Calculated properties

Task: estimate the PBE result for a neutral W vacancy (V_{W}) in WMoN2 (space group P3m1, no. 156) ((0001)-oriented, in-plane biaxial strain of +1%, supercell size 36 atoms).
Answer: near-Fermi-level density of states (DOS, window half-width ≈ 0.4 eV) 0.481 states/eV per atom

Task: estimate the SCAN result for a sheet of Ga2TeS (remark: doubtful).
Answer: electron affinity (EA) 3.64 eV

Task: estimate the PBEsol result for a (100)-oriented Zr2Ti2NbN5 surface (space group C2/m, no. 12) (17.9 Å thin film).
Answer: calculated band gap 0.00 eV

Task: estimate the PBE0@PBE result for a neutral Mg interstitial in Mg2SnSiN4 (space group I-4) (32-atom cell) (remark: doubtful).
Answer: calculated widest DOS gap near the Fermi level E_F 2.164 eV

Task: estimate the PBEsol result for a (001)-oriented rutile-type PdF2 surface (6.9 Å thin film).
Answer: calculated band gap 0.00 eV

Q: What does LDA give for YScInAlO6 (space group R3, no. 146)?
A: The formation enthalpy is -3.25 eV per atom.

Task: estimate the WC result for Ta8N5 (space group P4/mmm, no. 123) (remark: doubtful: it includes the strain energy of another functional's geometry).
Answer: formation enthalpy -0.98 eV per atom

Q: What does PBE give for a (11-20)-oriented Li2TaSbO6 surface (space group R-3, no. 148) (5.2 Å thin film)?
A: The valence band maximum below the vacuum level is 6.62 eV.

Task: estimate the PBEsol result for a (10-10)-oriented Li5Mg surface (space group P-62m, no. 189) (18.3 Å thin film).
Answer: calculated band gap 0.00 eV

Q: What does LDA give for Mo2AsP (space group Pmn2_1, no. 31)?
A: The near-Fermi-level density of states (DOS, window half-width ≈ 0.2 eV) is 0.579 states/eV per atom.

Q: What does PET-OMat-S (machine-learned potential) give for a neutral B vacancy in Al2BP3 (space group I-4m2) (30-atom cell, from the pure elements)?
A: The energy of formation is 2.23 eV.

Q: What does PW91 give for Cs4Te5Se (space group Cm, no. 8) (remark: doubtful: it includes the strain energy of another functional's geometry)?
A: The mixing enthalpy with respect to Cc Cs2Te3 and Cc Cs2Se3 is 19.84 meV per atom.

Task: estimate the WC result for InBi (space group P4/nmm, no. 129) (remark: doubtful).
Answer: avg. Fermi velocity v_F 6.608 10⁵ m/s

Task: estimate the HSE06@PBE result for a (10-10)-oriented Cs2ClBr surface (space group R-3m, no. 166) (8.9 Å thin film).
Answer: calculated band gap 4.31 eV

Q: What does PBE give for HfZrCN (space group P3m1, no. 156)?
A: The elastic stiffness constant C13 is 94.70 GPa, the elastic stiffness constant C33 is 528.0 GPa and the elastic stiffness constant C44 is 111.1 GPa.

Task: estimate the WC result for the (0001) surface of Rb3Bi (space group P63/mmc) (5.8 Å film).
Answer: calculated band gap 0.44 eV